Computed values

We ran r2SCAN meta-GGA on Cu4In3AlO8 (P-3m1) and found that its calculated largest E$_{g}$ near the Fermi energy is 0.788 eV and its calculated energy gap between occupied and unoccupied states is 0.788 eV.
We ran MS0 on a neutral Mg vacancy (next to 4 Gd and 4 Mg) in Mg3Gd (Fm-3m) (32-atom cell) (remark: not the ground state; doubtful) and found that its total magnetization of the cell is 60.81 Bohr magnetons.
We ran SCAN+rVV10 on Mg$_{2}$SbAsSe$_{6}$ (R3, No. 146) and found that its strong-absorption edge at α = 10 × 10⁴ cm⁻¹ is 1.955 eV, its reflectance R at λ = 589 nm is 33.34 %, its index of refraction n for 589 nm light is 3.584, its absorption index k at 589 nm is 0.703, its index of refraction n for 193 nm light is 2.216 and its absorption index k at 193 nm is 1.835.
We ran r2SCAN meta-GGA on a substitutional titanium impurity at the platinum site in L10 PtNi (P4/mmm, No. 123) (1 in 16) and found that its cell length a is 2.701 Å, its c is 3.592 Å, its ⟨d⟩ from the doped site to its 12 NNs is 2.625 Å and its change in average atomic volume is -0.118 %.
We ran r2SCAN meta-GGA on a neutral potassium monovacancy in AgK$_{2}$Fr$_{3}$Sb$_{2}$ (R$\bar{3}$m, No. 166) (32-atom cell) and found that its mean outward displacement of first-shell atoms from the defect site is -0.207 Å and its maximum host-atom displacement Δr$_{max}$ is 0.674 Å.
We ran DFT (PBEsol) on the Zn$_{3}$SeTe$_{2}$ (10$\bar{1}$0) surface (P6$_{3}$mc, No. 186) (7.2 Å film) and found that its calculated E$_{gap}$ is 1.49 eV.
When Sb substituting for Sn (site 2 of 4) in TaSn4S6Se4 (P3m1) (1 in 12) is calculated with r²SCAN+D3(BJ), the substitution energy E$_{sub}$ is 1.20 eV.
We ran HISS on Zr3InN2 (P63/mmc) and found that its electronic density of states near the Fermi level (within about 0.4 eV) is 0.372 states/eV per atom.